r2SCAN predicts that Rb₂ZrMo₃O₁₂ in C2/c, #15 has an electron density-of-states effective mass of 3.3 m0, an effective density of states for electrons at T = 300 K of 1.5e+20 per cm³, an energy separation to the next conduction band of 0.07 eV, a hole effective mass of 22 m0, a valence-band density-of-states effective mass of 13 m0 and a valence band effective density of states Nv at 300 K of 1.1e+21 per cm³. r2SCAN+rVV10 predicts that Na₃LuCl₆ in R3̄, #148 has an electron density-of-states effective mass of 6.4 m0, an effective density of states for electrons at T = 300 K of 4.1e+20 per cm³, an energy separation to the next conduction band of 0.02 eV, a hole effective mass of 4.1 m0, a valence-band density-of-states effective mass of 3.9 m0 and a valence band effective density of states Nv at 300 K of 1.9e+20 per cm³. r2SCAN+rVV10 predicts that C₉H₁₆O in P3₁, #144 has an electron density-of-states effective mass of 6.9 m0, an effective density of states for electrons at T = 300 K of 4.6e+20 per cm³, an energy separation to the next conduction band of 0.21 eV, a hole effective mass of 19 m0, a valence-band density-of-states effective mass of 12 m0 and a valence band effective density of states Nv at 300 K of 1.1e+21 per cm³. r2SCAN+rVV10 predicts that La₃MnAlSe₇ in P6₃, #173 has an electron density-of-states effective mass of 7.3 m0, an effective density of states for electrons at T = 300 K of 4.9e+20 per cm³, an energy of the next same-spin conduction band above the lowest conduction band of 0.00 eV, a hole effective mass of 2.3 m0, a valence-band density-of-states effective mass of 4.4 m0 and a valence band effective density of states Nv at 300 K of 2.3e+20 per cm³. r2SCAN predicts that Rb₂NaCmF₆ in I4/m, #87 has an electron density-of-states effective mass of 19 m0, an effective density of states for electrons at T = 300 K of 2.1e+21 per cm³, an energy of the next same-spin conduction band above the lowest conduction band of 0.15 eV, a separation between the spin-up and spin-down conduction band minima of 0.02 eV, a valence-band density-of-states effective mass of 36 m0 and a valence band effective density of states Nv at 300 K of 5.5e+21 per cm³. r2SCAN+U predicts that K2CoSnO4 in I-4 has an electron density-of-states effective mass of 0.25 m0, an effective density of states for electrons at T = 300 K of 3.1e+18 per cm³, an energy of the next same-spin conduction band above the lowest conduction band of 4.17 eV, a separation between the spin-up and spin-down conduction band minima of 0.16 eV, a hole effective mass of 5.1 m0 and a valence-band density-of-states effective mass of 6.8 m0. r2SCAN+U gives YbFeF₆ in R3̄, #148 an electron density-of-states effective mass of 19 m0, an effective density of states for electrons at T = 300 K of 2e+21 per cm³, a separation between the spin-up and spin-down conduction band minima of 1.78 eV, a hole effective mass of 17 m0, a valence-band density-of-states effective mass of 20 m0 and a valence band effective density of states Nv at 300 K of 2.2e+21 per cm³. r2SCAN predicts that Sr₅Ta₄O₁₅ in P3̄m1, #164 has an electron density-of-states effective mass of 1.3 m0, an effective density of states for electrons at T = 300 K of 3.9e+19 per cm³, an energy separation to the next conduction band of 0.03 eV, a hole effective mass of 2.3 m0, a valence-band density-of-states effective mass of 2.2 m0 and a valence band effective density of states Nv at 300 K of 7.9e+19 per cm³. r2SCAN+rVV10 predicts that C20H20N4 in P-1 has an electron density-of-states effective mass of 6.7 m0, an effective density of states for electrons at T = 300 K of 4.3e+20 per cm³, an energy separation to the next conduction band of 0.20 eV, a hole effective mass of 22 m0, a valence-band density-of-states effective mass of 13 m0 and a valence band effective density of states Nv at 300 K of 1.1e+21 per cm³. r2SCAN predicts that LiCuF₆ in C2/c, #15 has an electron density-of-states effective mass of 2.3 m0, an effective density of states for electrons at T = 300 K of 8.8e+19 per cm³, an energy separation to the next conduction band of 0.17 eV, a hole effective mass of 15 m0, a valence-band density-of-states effective mass of 22 m0 and a valence band effective density of states Nv at 300 K of 2.7e+21 per cm³. r2SCAN+rVV10 predicts that Cs2LiAgSe2 in Ibam has an electron density-of-states effective mass of 0.28 m0, an effective density of states for electrons at T = 300 K of 3.7e+18 per cm³, an energy separation to the next conduction band of 0.02 eV, a hole effective mass of 1.1 m0, a valence-band density-of-states effective mass of 1.4 m0 and a valence band effective density of states Nv at 300 K of 4.1e+19 per cm³. r2SCAN gives LiVMoO₆ in Cm, #8 an electron density-of-states effective mass of 14 m0, an effective density of states for electrons at T = 300 K of 1.4e+21 per cm³, an energy separation to the next conduction band of 0.18 eV, a hole effective mass of 3.1 m0, a valence-band density-of-states effective mass of 5.3 m0 and a valence band effective density of states Nv at 300 K of 3.1e+20 per cm³.